Calculated properties

Within DD-PBE0 on HSE06 geometries, Rh on Al's site in alpha-Al2O3 (R-3c) (charge -3, spin 1/2, about C1 symmetry, nucleus: O with 4 Al at 1.85 to 2.00 Å, 2.97 Å from the atom with the most spin) (remark: this charge is never the stable one) is found to have a ¹⁷O A_iso of -16.0 MHz, an axial component of the ¹⁷O hyperfine tensor, (A∥ − A_iso)/2 of -2.46 MHz, a quadrupolar coupling constant χ of oxygen-17 of 2.24 MHz and a N↑ − N↓ in the atom's Voronoi cell of 0.023 electrons.
A Ga atom (bonded to 5 O; 3.45 Å from the defect) at an O vacancy with one H 3.7 Å away (charge +1; as H on metal; the missing O was bonded to 3 In and 2 Zn; the metals nearest to the vacant site are Zn at 2.2 Å, In at 2.2 Å, In at 2.3 Å, In at 2.5 Å and Zn at 2.5 Å) in amorphous phase of In-Ga-Zn-O with 2:1:3 cation stoichiometry was studied in LAK on r2SCAN geometries (remark: such values missed their lab check; a learned potential made the glass), where its ⁷¹Ga C_Q equals -20.4 MHz.
the gas-phase reaction MoBr4 + HCOOH → Mo(HCOO)Br3 + HBr was studied in transition-state theory with Eckart tunneling on ωB97M-V//ωB97X-D3(BJ) (remark: this method missed its lab check on rates), where its decadic logarithm of the reaction rate constant in cm³ per molecule per second at 100 °C in the high-pressure limit equals -18.1, its decadic logarithm of the reaction rate constant in cm³ per molecule per second at 200 °C in the high-pressure limit equals -17.1, its decadic logarithm of the reaction rate constant in cm³ per molecule per second at 300 °C in the high-pressure limit equals -16.4 and its decadic logarithm of the reaction rate constant in cm³ per molecule per second at 400 °C in the high-pressure limit equals -15.9.
The reaction La-O + H2 → La-H + H-O of one molecule with one La-O bond in amorphous LaAlO3 (at one 2.79 Å bond picked for a low transition state, with the attacked La bonded to 6 O, and the leaving O to 4 La at angles of 87°, 127° and 130° to the bond) was studied in r2SCAN on r2SCAN+rVV10 geometries (remark: the same calculation in r2SCAN+rVV10 missed its lab check on reaction energies; a learned potential made the glass; other bonds change too; the search is unsure in glasses with a metal; the attacked bond doesn't fully break), where its overall reaction energy from the free gas molecule and guest-free glass to the product (negative if downhill) equals 0.09 eV.
Within DFT (r2SCAN), the vacancy–nitrogen complex (V_Zn–N_O) in B4 zinc monoxide (net spin moment: 2 μB for charge -1, 1 μB for charge -2) (remark: one charge is never the lowest (negative U)) is found to have a mass-weighted structural difference ΔQ = (Σ mi ΔR_i²)^½ between charge states -1 and -2 of 1.46 amu^½ Å and a largest atomic displacement between the -1 and -2 charge states of 0.08 angstrom.
Within DFT (r2SCAN), a vacancy of Hf next to a vacancy of O in monoclinic HfO2 (P21/c) (on the O site with 3 Hf neighbours at a mean 2.08 Å, net spin 0 μB at charge -2 and 1 μB at charge -3, in a metastable form at charge -2) (remark: such energies were too low in their lab check) is found to have an optical ionization energy (vertical) for electron detrapping from charge -3 of 1.59 eV.
An O atom (bonded to 3 In and 1 Ga at 1.83 to 2.29 Å) in amorphous phase of In-Ga-Zn-O with 3:2:1 cation stoichiometry (undefected host, quenched structure no. 3) was studied in HSE06 on r2SCAN geometries (remark: such values missed their lab check; a learned potential made the glass), where its ¹⁷O C_Q equals -3.43 MHz.
Within r2SCAN+rVV10, the reaction Ga(C2H5)2* → GaC2H5* + H* + C2H4(g) (β-hydride elimination; the group's β H atom goes to a surface In atom that is bonded to its site) at two bonded surface atoms (In-H and As-Ga(C2H5)2) on otherwise adsorbate-free InAs(110) surface (1.57 nm² surface cell) (remark: not checked against measurements) is found to have an activation energy of 1.73 eV and a barrier for the back reaction of the adsorbed products of 0.72 eV.
titanium interstitial in amorphous Al3O3N (mean of per-cell minimum-energy sites) was studied in DFT (r2SCAN) (remark: not checked against measurements; a learned potential made the glass; charge or spin leaves the guest in some cells), where its transition level ε(2+/+) measured from the VBM equals 2.62 eV and its transition level ε(+/0) measured from the VBM equals 3.06 eV.
Within binary-encounter-Bethe (BEB) theory on G0W0 levels//ωB97X-D3(BJ), gaseous [CuH]2 (name: copper monohydride dimer) (remark: not checked against measurements) is found to have an electron-impact ionisation rate coefficient for Maxwellian electrons at kT = 2 eV of 4.6e-16 m³/s, an electron-impact ionisation rate coefficient for Maxwellian electrons at kT = 3 eV of 2.9e-15 m³/s, an electron-impact ionisation rate coefficient for Maxwellian electrons at kT = 5 eV of 1.5e-14 m³/s and an electron-impact ionisation rate coefficient for Maxwellian electrons at kT = 10 eV of 6.4e-14 m³/s.
An unsupported Ø 1.28 nm nanowire with [110] axial orientation, made of Al3Hf (I4/mmm, tetragonal) (D0₂₂ structure, 42 atoms per repeat, Al31Hf11) was studied in DFT (r2SCAN) (remark: not checked against measurements), where its energy per atom relative to the bulk crystal at 0 K (excess atoms referenced to Hf metal) equals 0.628 eV per atom and its nominal-area surface energy γ (0 K, excess atoms at the chemical potential of bulk Hf metal) equals 1.90 J m⁻².
Within rev-vdW-DF2, the transition state for diffusion of N into the Mo/Si-terminated tetragonal MoSi2(110) surface (the weakest-bound atom of a 5.6 N atoms/nm² adlayer (3 per cell), others kept on the surface, between its most stable site within 2.15 Å below the surface and that 2.15–4.3 Å deep) is found to have a Δz of N from the topmost clean-surface atoms (positive outward) of -1.96 angstrom, a d_min(N–Si) of 1.71 angstrom, a d_min(N–Mo) of 2.19 angstrom, a d(N–N) to the nearest other atom of the adlayer of 3.07 angstrom and a N Bader charge of -1.92 e.
a Ga vacancy with added H near the interface of Al2O3 on GaN(0001) (3.4 Å into the GaN from interface 1, the Ga face, (0001), of GaN against Al2O3) was studied in hybrid DFT (HSE06) (remark: one site in one model; not checked against measurements), where its energy released on binding a free H atom, with the defect in charge state 0 both before and after equals 4.89 eV, its energy released on binding a free H atom, with the defect in charge state -1 both before and after equals 5.11 eV, its energy released on binding a free H atom, with the defect in charge state -2 both before and after equals 5.07 eV and its binding energy with respect to free atomic hydrogen for a Fermi level at the GaN conduction-band edge (positive means favourable) equals 3.47 eV.
Within LAK on r2SCAN geometries, an O atom (bonded to 3 Ga; 4.00 Å from the defect) at interstitial H (charge +1; as a hydroxyl; nearest metals Zn at 2.3 Å, Zn at 2.4 Å, Zn at 2.4 Å, Zn at 2.6 Å and Ga at 3.6 Å) in amorphous Ga-Zn oxide (Ga:Zn = 1:1) (remark: such values missed their lab check; a learned potential made the glass) is found to have a ¹⁷O C_Q of 4.46 MHz.
The band of the O-H stretch of weakly hydrogen-bonded OH bonded to Si (the lower in wavenumber of 2 such; 2 modes per cell) at the reacting site before the step O-H* + SiMe3Cl → O-SiMe2Cl* + CH4 on SiO2(101) (α-cristobalite, 4.9 single silanols/nm²) (cell area 1.6 nm²) was studied in r2SCAN+rVV10, where its mean internuclear distance r of the bonds taking part in the stretch equals 0.968 angstrom, its longitudinal Cartesian force constant between the bonded atoms equals 47.1 eV/Å² and its hydrogen-bonding distance r(H···O) equals 2.30 angstrom.
The reaction O(g) → O(surface) on silver (111) surface, bare before adsorption, with 6.9 × 10¹⁴ O atoms/cm² adsorbed (0.86 nm² surface cell) was studied in RPBE//r2SCAN+rVV10 (remark: r2SCAN+rVV10 missed its lab check; a rebuilt layer, which a real surface needn't reach), where its ΔEr averaged over coverage from 0 to this value equals -3.03 eV.
the Cu(acac)2–O2–NH3 thermal ALD process for Cu on Cu(111) (doses: 10 Pa for 2 s then 100 Pa for 10 s then 100 Pa for 10 s, with 5 s purges, acac: acetylacetonate) was studied in a mean-field microkinetic model on r2SCAN+rVV10//rev-vdW-DF2 (worse than guessing on published processes) (remark: this model missed its lab check; the precursor already loosens a ligand as it lands; the model has no sink for the precursor's carbon, so any that stays limits growth; saturation is unsure, as dense layers rebuild the surface; unlimited, CVD-like growth from an endless supply of gas, with solid C favoured), where its net Cu growth per cycle at 400 °C equals 100 atoms/nm².
Within r2SCAN+rVV10 with HSE06 band edges, an interstitial nickel atom in Ge4SeS3 (P-1, triclinic) (atomically ordered alloy) (remark: a lower state may be missing; less sure for a partly filled d or f shell) is found to have a transition level ε(+/0) measured from the VBM of 0.53 eV and a transition level ε(+/0) measured down from the CBM of 1.08 eV.
a free-standing (110) slab of tetragonal (P42/nmc) Hf0.5Zr0.5O2 with 6 cation layers (2 O replaced (2 F for each) per 26 Å² surface cell per side, layer-by-layer Hf/Zr ordering, indices of the 3.6 × 3.6 × 5.2 Å bulk cell) was studied in LDA on r2SCAN+rVV10 geometries (remark: not checked against measurements; the bare film is only metastable; it may have no barrier to the lower form; only metastable), where its E(products) − E(reactants) per O replaced by 2 F when the clean slab reacts with HF and liberates H2O equals -2.943 eV.
Within r2SCAN+rVV10 on r2SCAN geometries, an extra Pt atom in amorphous InGaZnO4 (charge +2, Fermi level at mid-gap, mean over cells' lowest sites) (remark: not checked against measurements; a learned potential made the glass) is found to have a dissolution energy relative to bulk Pt of 0.07 eV and a solution energy referenced to the isolated Pt atom of -6.04 eV.
Within RPBE//r2SCAN+rVV10, the reaction NH2(g) + H* → NH3(g) (abstraction by a radical) at a surface N adatom on H-covered InN(0001) with a 2×2 N-adatom reconstruction (1.30 nm² surface cell) (remark: r2SCAN+rVV10 missed its lab check on barriers) is found to have a relative energy of the transition state (zero = separated reactants) of -0.43 eV and a barrier for the back reaction of the adsorbed products of 0.04 eV.
the transfer of one chlorine atom from SiCl2* to the surface, leaving SiCl*, on O-modified CoSi(100) (Co/Si-terminated, 10.2 preadsorbed O/nm²) (surface cell area 1.17 nm²) was studied in harmonic transition-state theory on optB88-vdW//rev-vdW-DF2 (remark: the same calculation in rev-vdW-DF2 missed its lab check on clean surfaces' barriers; the saddle has no imaginary mode on a rigid slab; the surface itself rearranges; counts from the reactant's rearranged layer; may include a further rebuilding of the surface; any barrier to entering the layer is left out), where its log10 of the reactive sticking coefficient at 300 °C, neglecting site blocking by the layer equals 0.0.
the second intermediate in the aqueous cleavage of the Ti-O bond of Ti(OH)3-OTi(OH)3 (a cluster model of TiO2) by H3PO4 (1 further explicit water, etchant at 1 mol/L, a path on which the metal first binds the new group; at this point: with the bond whole and a new group other than water on the metal) was studied in B3LYP-D4/C-PCM, where its Ti(central)–O(leaving) bond length equals 2.014 angstrom.
One HCl molecule in amorphous GeS2 was studied in transition-state theory on rev-vdW-DF2 on r2SCAN+rVV10 geometries (remark: not checked against measurements; a learned potential made the glass; for the intact gas, which may also react with the glass; may be too low, as a cell with no path isn't counted; uncertain by an order of magnitude or more; a real film may be far more permeable; in some cells the top is approximate, as no saddle converged), where its log10 of the permeability coefficient in mol/(m·s·Pa) at infinite dilution and 200 °C, median over 4 simulation cells equals -19.6 and its log10 of the permeability coefficient in mol/(m·s·Pa) at infinite dilution and 400 °C, median over 4 simulation cells equals -18.2.